The (10-11) surface of NaSrAs in P-62m was studied in r²SCAN, where its surface energy per unit area equals 0.7 J m⁻².
Within r²SCAN, a (10-1) slab of NdBi2TiNbO9 in P2_1 is found to have a surface energy per unit area of 0.9 J m⁻².
Within r²SCAN, a (20-1) slab of Ta3Nb2Ge4 in P2_1/c is found to have a surface energy per unit area of 1.7 J m⁻².
A (301) slab of Nb4CrSi3 in I4/mcm was studied in r²SCAN, where its surface energy per unit area equals 2.5 J m⁻².
Within r²SCAN, a (100) slab of CaAg5In in Pnma is found to have a surface energy per unit area of 0.9 J m⁻².
Within r²SCAN, a (013) slab of Ba2Rh2Pb in Immm is found to have a surface energy per unit area of 0.6 J m⁻².
A (132) slab of HgZn2Se3 in Imm2 was studied in r²SCAN, where its surface energy per unit area equals 0.3 J m⁻².
Within r²SCAN, the (118) surface of Pd7InGe2 in I4/mmm is found to have a surface energy per unit area of 1.3 J m⁻².
Within r²SCAN, a (110) slab of CuAuSn in I4/mmm is found to have a surface energy per unit area of 0.8 J m⁻².
Within r²SCAN, a (111) slab of V6PdGa in Pm-3 is found to have a surface energy per unit area of 2.4 J m⁻².
Within r2SCAN+rVV10, a (001) slab of ordered CdTe0.25S0.75 in I-42m is found to have a surface energy per unit area of 0.6 J m⁻².
A (110) slab of Nb36OsSi23 in Pmm2 was studied in r²SCAN, where its surface energy per unit area equals 2.2 J m⁻².